First-principles data

A Ti atom (in Cl3Ti; bonded to 3 Cl, and to 2 O of the surface) of the adsorbed product of the step O-H* + TiCl4 → O-TiCl3* + HCl on hydroxylated anatase TiO2(001), with 4.7 terminal OH per nm² (coverage 0.78 per nm²) was studied in PBEsol ΔSCF on r²SCAN+rVV10 geometries (remark: not checked against measurements; the real surface's full reconstruction is left out; the product may have lower forms; less sure for a transition metal in a compound), where its ΔBE(Ti 2p3/2) vs. gas-phase TiCl₄ (reference Ti bonded to 4 Cl) equals -1.90 eV.